{"formula": "LaSeO3Cl", "sg": "P21/m", "xc": "LDA", "enthalpy of formation [eV per atom]": -2.26}
{"formula": "tetragonal Ti2MoGa", "sg": "P4/mmm", "xc": "r2SCAN", "enthalpy of formation [eV per atom]": -0.43}
{"formula": "trigonal TiTa2WN4", "sg": "P3m1", "xc": "SCAN+rVV10", "enthalpy of formation [eV per atom]": -1.22}
{"formula": "tetragonal BeCu2Br4", "sg": "I-42m", "xc": "BEEF-vdW", "enthalpy of formation [eV per atom]": -0.73}
{"formula": "hexagonal W4C2SiGe", "sg": "P-6m2", "xc": "PBEsol", "enthalpy of formation [eV per atom]": 0.04}
{"formula": "monoclinic Rb2Ra2S2O", "sg": "Cm", "xc": "PBEsol", "enthalpy of formation [eV per atom]": -1.57}
{"formula": "trigonal Zr2WS2Se4", "sg": "P3m1", "xc": "rVV10", "enthalpy of formation [eV per atom]": -1.01}
{"formula": "monoclinic Ag4TiTe2S2", "sg": "C2", "xc": "HSE06", "enthalpy of formation [eV per atom]": -0.49}